DFT results

HSE06@PBE predicts that ordered Hf0.5Zr0.5O2 (Pc) (+2.25% biaxial strain in the (010) plane) has a theoretical band gap of 5.70 eV.
DFT-PBE gives ordered Sn0.25Ge0.75O2 (C2/m) (-0.5% biaxial strain in the (001) plane) a theoretical band gap of 0.96 eV.
DFT-r2SCAN predicts that ScCu2PS2 (I4/mmm) has a theoretical band gap of 0.00 eV.
DFT-PBEsol predicts that Sr2TiNbO6 (I4/m) (-3% biaxial strain in the (001) plane) has a theoretical band gap of 0.00 eV.